Simulation summary

scheelite-type BaMoO4 (I41/a), (001) surface | r2SCAN | valence band maximum below the vacuum level 7.14 eV
sulvanite-type copper vanadium telluride(100) surface | r²SCAN+rVV10 | valence band maximum below the vacuum level 4.40 eV
spinel Mn ferrite(100) surface (Fd-3m) | r²SCAN+U+rVV10 | valence band maximum below the vacuum level 5.16 eV
SrLuCuSe₃(130) surface (Cmcm) | r2SCAN | valence band maximum below the vacuum level 4.29 eV
GeAsSe(010) surface (P222₁) | r²SCAN+rVV10 | valence band maximum below the vacuum level 5.90 eV
In2SnBr6 (P-1), (001) surface | r²SCAN+rVV10 | valence band maximum below the vacuum level 6.70 eV
Ba₃Al₃N₅(10-1) surface (P-1) | r2SCAN | valence band maximum below the vacuum level 2.02 eV
Ba2MgC6O6N6 (R-3), (0001) surface | r2SCAN | valence band maximum below the vacuum level 5.34 eV
BaIn₂Te₂S₂(011) surface (Cccm) | r²SCAN+rVV10 | valence band maximum below the vacuum level 5.96 eV
Zn₃Mo₂O₉(101) surface (P2₁/m) | r²SCAN+U | valence band maximum below the vacuum level 6.89 eV
1T-titanium(IV) sulfide(0001) surface (P-3m1) | r²SCAN+rVV10 | valence band maximum below the vacuum level 6.09 eV
barium nitridoborate(011) surface (P2₁2₁2₁) | r²SCAN+rVV10 | valence band maximum below the vacuum level 2.84 eV